DFT results

r²SCAN run on ScZr2As3 (P4/nmm), slab: large finished: DFT-r2SCAN adsorption energy of atomic hydrogen = 0.20 eV
r²SCAN run on PdSe (P42/mmc), (110) surface, slab: large finished: DFT-r2SCAN adsorption energy of atomic hydrogen = 0.12 eV, DFT-r2SCAN CO adsorption energy = -0.96 eV, E_ads(H) − E_ads(CO) (r²SCAN) = 1.08 eV
r²SCAN run on In32GeBi30Te(001) surface (Pmm2), slab: large finished: DFT-r2SCAN adsorption energy of atomic hydrogen = -0.37 eV, DFT-r2SCAN adsorption energy of atomic chlorine = -0.99 eV, E_ads(H) − E_ads(Cl) (r2SCAN) = 0.61 eV
r²SCAN run on Ni3Ru3Al4Te2 (P-4m2), (001) surface, slab: large finished: DFT-r2SCAN adsorption energy of atomic hydrogen = -0.12 eV, DFT-r2SCAN OOH adsorption energy = 4.60 eV, E_ads(H) − E_ads(OOH) (r²SCAN) = -4.72 eV
r²SCAN run on Pt2Ti3Mo2N4(01-14) surface (P-3m1), slab: large finished: DFT-r2SCAN adsorption energy of atomic hydrogen = -0.56 eV, DFT-r2SCAN OH adsorption energy = -1.19 eV, E_ads(H) − E_ads(OH) (r²SCAN) = 0.63 eV
r²SCAN run on NiPt2PbSb2(10-10) surface (P63/mmc) finished: DFT-r2SCAN adsorption energy of atomic hydrogen = -0.37 eV, DFT-r2SCAN adsorption energy of atomic sulfur = -0.49 eV, E_ads(H) − E_ads(S) (r2SCAN) = 0.12 eV
r²SCAN run on Ir10Cu2Au16Be12Cd2Al3(010) surface (C2/m), slab: large finished: DFT-r2SCAN adsorption energy of atomic hydrogen = 0.07 eV, DFT-r2SCAN adsorption energy of atomic oxygen = 2.03 eV, E_ads(H) − E_ads(O) (r2SCAN) = -1.95 eV
r²SCAN run on NiPdAu5CdIn(001) surface (P1), slab: large finished: DFT-r2SCAN adsorption energy of atomic hydrogen = 0.12 eV, DFT-r2SCAN adsorption energy of atomic oxygen = 1.92 eV, E_ads(H) − E_ads(O) (r2SCAN) = -1.80 eV
r²SCAN run on Nb3VO4 (Pm-3n), (100) surface, slab: large finished: DFT-r2SCAN adsorption energy of atomic hydrogen = -0.54 eV
r²SCAN run on TiTa2Si6 (P6222) finished: DFT-r2SCAN adsorption energy of atomic hydrogen = -0.31 eV
r²SCAN run on W2MoGaSi5(001) surface (C2), slab: large finished: DFT-r2SCAN adsorption energy of atomic hydrogen = -0.47 eV
r²SCAN run on Ta2Ru3(001) surface (I4/mmm), slab: large finished: DFT-r2SCAN adsorption energy of atomic hydrogen = -0.55 eV
r²SCAN run on TlCu2Te2(001) surface (I4/mmm), slab: large finished: DFT-r2SCAN adsorption energy of atomic hydrogen = 0.84 eV
r²SCAN run on C40 tantalum disilicide(0001) surface (P6222), slab: large finished: DFT-r2SCAN adsorption energy of atomic hydrogen = -0.42 eV
r²SCAN run on osmium trichloride(10-10) surface (P63/mcm), slab: large finished: DFT-r2SCAN adsorption energy of atomic hydrogen = 0.66 eV, DFT-r2SCAN CO adsorption energy = -0.80 eV, E_ads(H) − E_ads(CO) (r²SCAN) = 1.46 eV